First-principles data

With r2SCAN, we obtain for NaLaFeWO6 (P21) a mean density of states in a window of roughly ±0.4 eV centred on E<sub>F</sub> of 0.143 states/eV per atom, a spin polarisation near the Fermi level of -99.88 % and a maximum local spin moment of 3.601 μ_B.
With HSE06, we obtain for a neutral copper vacancy in intermetallic Ta<sub>2</sub>CuAl<sub>5</sub> (No. 123) (32-atom cell, from the pure elements) (remark: doubtful: it includes the strain energy of another functional's geometry) a formation energy of 1.61 eV.
With AM05, we obtain for intermetallic Mn<sub>2</sub>Ni<sub>4</sub>Zn<sub>3</sub> (No. 12) a net magnetization of 0.83 μ_B/atom.
Calculations on intermetallic Mg<sub>2</sub>NbRh<sub>4</sub>In (No. 123) with HSE06 yield a mean density of states in a window of roughly ±0.4 eV centred on E<sub>F</sub> of 0.222 states/eV per atom.
With PET-OMat-S (machine-learned potential), we obtain for intermetallic Fe<sub>3</sub>InSnPb (No. 38) a VRH shear modulus G of 45.75 GPa, a VRH-averaged elastic modulus E of 114.0 GPa, a formation energy referenced to the P6/mmm phases of Fe<sub>3</sub>InSn<sub>2</sub> and Fe<sub>3</sub>InPb<sub>2</sub> of 4.628 meV/atom, a polycrystalline Poisson's ratio ν (Hill average) of 0.245, a v<sub>L</sub> (polycrystal) of 3.897 km s⁻¹ and a transverse sound velocity v<sub>t</sub> of the polycrystalline aggregate of 2.264 km s⁻¹.
With HSE06, we obtain for sulfur substituting for phosphorus (9-fold site) in magnesium cobalt phosphide MgCo<sub>6</sub>P<sub>4</sub> (No. 187) (1 in 12) (remark: doubtful: it includes the strain energy of another functional's geometry) a substitution energy of 1.60 eV.
With HSE06, we obtain for a neutral Sb interstitial in Nb4GeC2Sb (P-6m2) (32-atom cell) a mean density of states in a window of roughly ±0.4 eV centred on E<sub>F</sub> of 0.386 states/eV per atom.
With PBEsol, we obtain for a neutral copper antisite on the iridium site in iridium cobalt copper silicide IrCoCuSi (No. 216) (32-atom cell) a mean outward displacement of first-shell atoms from the defect site of -0.042 Å and a displacement d<sub>max</sub> of the most displaced host atom of 0.118 Å.
With r2SCAN, we obtain for a neutral selenium vacancy (next to 3 Ca, 2 Ge and 1 Sn) in Ca<sub>2</sub>GeSe<sub>4</sub>Sn (No. 10) (32-atom cell, from the pure elements) a formation energy of 2.99 eV.
Calculations on the (110) surface of intermetallic La<sub>3</sub>ZnIn<sub>2</sub> (No. 123) (10.6 Å film) with vdW-DF3-opt1 yield a mean density of states in a window of roughly ±0.2 eV centred on E<sub>F</sub> of 0.917 states/eV per atom.
With PBEsol, we obtain for the (110) surface of barium magnesium germanide BaMgGe (No. 198) (10.2 Å film) an E<sub>vac</sub> − E<sub>CBM</sub> of 2.30 eV.
With LDA, we obtain for PdCoNiAuIn6 (Pm) (remark: doubtful: it includes the strain energy of another functional's geometry) an enthalpy of formation of -0.22 eV atom⁻¹.
With LDA, we obtain for the barium nickel tin germanide BaNiSnGe<sub>2</sub> (No. 107) a mean density of states in a window of roughly ±0.2 eV centred on E<sub>F</sub> of 0.400 states/eV per atom.
With HSE06, we obtain for rhenium substituting for aluminum in L12 Al<sub>3</sub>Ti (No. 221) (1 in 24) a mean density of states in a window of roughly ±0.4 eV centred on E<sub>F</sub> of 0.370 states/eV per atom.
With PBEsol, we obtain for Co5GaAl4 (P4/mmm) a mean density of states in a window of roughly ±0.2 eV centred on E<sub>F</sub> of 0.502 states/eV per atom, a VRH shear modulus G of 114.8 GPa, a VRH-averaged elastic modulus E of 288.0 GPa, an elastic stiffness constant C<sub>11</sub> of 299.5 GPa, an elastic stiffness constant C<sub>12</sub> of 144.5 GPa and an elastic stiffness constant C<sub>13</sub> of 142.4 GPa.
With HSE06, we obtain for intermetallic Au<sub>7</sub>Ag<sub>2</sub>In<sub>2</sub> (No. 12) a mean density of states in a window of roughly ±0.4 eV centred on E<sub>F</sub> of 0.268 states/eV per atom.
With r2SCAN+rVV10, we obtain for the (110) surface of L10 FeNi (8.7 Å film) (remark: doubtful: it includes the strain energy of another functional's geometry) a surface formation energy of 2.85 J/m^2.
With vdW-DF2, we obtain for the (101) surface of intermetallic Pt<sub>4</sub>PdNi<sub>5</sub> (No. 123) (10.6 Å film) a mean density of states in a window of roughly ±0.2 eV centred on E<sub>F</sub> of 1.472 states/eV per atom, a spin polarisation near the Fermi level of -46.47 % and a maximum local spin moment of 0.791 μ_B.
Calculations on the (11-20) surface of Ba<sub>2</sub>SiSnZn<sub>2</sub> (No. 187) (6.7 Å film) with HISS (remark: doubtful) yield a calculated E<sub>g</sub>^dir of 0.266 eV.
With HSE06, we obtain for a neutral selenium antisite on the zinc site (site 2 of 3) in CdS<sub>5</sub>SeZn<sub>5</sub> (No. 146) (24-atom cell) a calculated maximum gap around the Fermi energy of 2.152 eV and a calculated energy separation between the highest filled and lowest empty states of 2.152 eV.
Calculations on the hafnium antimonide HfSb<sub>2</sub> (No. 140) with optB88-vdW yield a mean density of states in a window of roughly ±0.2 eV centred on E<sub>F</sub> of 0.230 states/eV per atom.
With mTASK, we obtain for intermetallic Ir<sub>3</sub>RhIn<sub>4</sub> (No. 139) a mean density of states in a window of roughly ±0.2 eV centred on E<sub>F</sub> of 0.431 states/eV per atom.
With HSE06, we obtain for the (010) surface of hafnium vanadium oxide HfVO<sub>4</sub> (No. 13) (5.1 Å film) a net magnetization of 0.17 μ_B/atom.
Calculations on carbon substituting for oxygen (site 3 of 4) in calcium aluminum oxide CaAl<sub>2</sub>O<sub>4</sub> (No. 11) (6.25% C) with HSE06 yield a lattice parameter along the a axis of 5.651 Å, a unit-cell edge length b of 3.766 Å, a lattice parameter c of 7.088 Å, an average nearest-neighbor distance at the 2-coordinate dopant site of 2.012 Å and a per-atom volume change ΔV/V<sub>0</sub> of 2.336 %.
Calculations on the (10-10) surface of scandium osmium germanide ScOsGe (No. 189) (6.0 Å film) with SevenNet-l3i5 (machine-learned potential) yield a surface formation energy of 1.59 J/m^2.
Calculations on Hf3Pd3BiSb2 (P-62m) with PET-OMat-S (machine-learned potential) yield a cell volume per atom of 20.4 A^3/atom.
With HSE06, we obtain for a neutral titanium vacancy (site 2 of 4) in titanium tantalum carbide Ti<sub>8</sub>Ta<sub>2</sub>C<sub>5</sub> (No. 2) (30-atom cell) a mean density of states in a window of roughly ±0.4 eV centred on E<sub>F</sub> of 0.425 states/eV per atom.
Calculations on the (11-20) surface of CsCaSbCl6 (P312) (3.5 Å film) with HSE12 yield a calculated E<sub>g</sub>^dir of 3.642 eV.
With LDA, we obtain for the zinc silver fluoride Zn<sub>2</sub>AgF<sub>5</sub> (No. 63) an enthalpy of formation of -2.15 eV atom⁻¹.
Calculations on the (110) surface of AuGeP<sub>2</sub> (No. 122) (9.8 Å film) with PET-OMat-S (machine-learned potential) yield a surface formation energy of 0.55 J/m^2.
Experimentally, GeO2 (amorphous) has a Poisson's ratio of 0.209 (298 K). Experimentally, GeO2 (amorphous, vitreous) has a Young's modulus of 43.3 GPa (298 K). Experimentally, GeO2 (rutile structure, P42/mnm) has a shear modulus of 150.8 GPa (298 K, isotropic average). Experimentally, GeO2 (rutile, P42/mnm) has a longitudinal speed of sound of 8.56 km/s (298 K) and a transverse speed of sound of 4.902 km/s (293 K, Hill average of single-crystal elastic constants, ultrasonic pulse). Calculations on α-PbO2-type GeO2 (Pbcn) with HISS yield a harmonic average of the effective mass of holes over crystal directions of 1.035 m_0, a VRH shear modulus G of 162.6 GPa, a VRH-averaged elastic modulus E of 412.5 GPa, a polycrystalline Poisson's ratio ν (Hill average) of 0.268, a v<sub>L</sub> (polycrystal) of 8.886 km s⁻¹ and a transverse sound velocity v<sub>t</sub> of the polycrystalline aggregate of 5.000 km s⁻¹.
With HISS, we obtain for MnFeB8 (P2/m) a net magnetization of 0.07 μ_B/atom.